| Formula | Symmetry | Case | Theory | Quadrupole coupling constant CQ of ³⁹K [MHz] | Voronoi spin population of the atom [electrons] |
|---|---|---|---|---|---|
| alpha-quartz SiO2 | P3221 | C on Si's site next to interstitial K, charge 0, spin 1/2, about C1 symmetry, nucleus: K with 7 O at 2.35 to 2.80 Å and 1 C at 3.04 Å, part of the defect, 3.04 Å from the atom with the most spin | DD-PBE0 on HSE06 geometries | -5.92 | 0.003 |